Calculated properties

Y₂W₂S₉ (space group #2) | r2SCAN (remark: doubtful: it includes the strain energy of another functional's geometry) | enthalpy of formation: -1.08 eV per atom
CaAl₂S₄ (space group #97) | PBEsol | enthalpy of formation: -1.42 eV per atom
ScPd₂ (space group #70) | r²SCAN+rVV10 (remark: doubtful: it includes the strain energy of another functional's geometry) | enthalpy of formation: -0.86 eV per atom
NbWMo₂Si₈ (space group #123) | r2SCAN | enthalpy of formation: -0.42 eV per atom
MgAu₂SnSSe₃ (space group #8) | BEEF-vdW | enthalpy of formation: -0.39 eV per atom
Ba₂Ga₄Te₃Se₅ (space group #6) | PBEsol | enthalpy of formation: -0.95 eV per atom
SnPbAuBr₇ (space group #1) | PBEsol | enthalpy of formation: -0.73 eV per atom
Ta₂SiB (space group #194) | LDA | enthalpy of formation: -0.58 eV per atom